formula, space group, case, method, remark, quadrupole coupling eQVzz/h of ¹⁷O [MHz], net spin on the atom (in its Voronoi cell) [electrons]
HfO2, Pca21, "Sr on Hf's site next to Sr on Hf's site, charge -1, spin 1/2, about C1 symmetry, nucleus: O with 1 O at 2.06 Å, 2 Hf at 2.09 to 2.10 Å and 1 Sr at 2.33 Å, with the most spin", r2SCAN on HSE06 geometries, the electron may be partly the host's own, -9.11, 0.570